With PBEsol, we obtain for CdI2-type palladium ditelluride (+1.6% biaxial strain in the (0001) plane) a resistivity–mean free path product in the basal plane of 11.46 10⁻¹⁶ Ω m², a ρλ along the c-axis of 14.80 10⁻¹⁶ Ω m², an elastic strain energy of 4.748 meV per atom and a mean in-plane stress σ∥ (positive = tensile) of 1.963 GPa.